First-principles data

compound	case	theory	remark	base-10 logarithm of the per-site net rate in s⁻¹ at 150 °C, assuming no competing reactions	base-10 logarithm of the per-site net rate in s⁻¹ at 250 °C, assuming no competing reactions	base-10 logarithm of the per-site net rate in s⁻¹ at 350 °C, assuming no competing reactions
a-SiO$_{2}$ with a surface OH coverage of 4.1 per nm²	reaction Mo(CO)6 → Mo(CO)5* + CO at a full inhibitor layer of benzotriazole (bound by benzotriazole + OH* → C6H4N3* + H2O; 2.1 per nm²), less one molecule per cell,, 1.45 nm² surface unit cell, gas-phase pressure of 10 Pa	transition-state theory on r2SCAN+rVV10	not checked against measurements; one patch of a glass that a learned potential made; the reference layer relaxed to a lower form; the slab has a lower form; with estimated vibrations	-9.0	-7.3	-6.0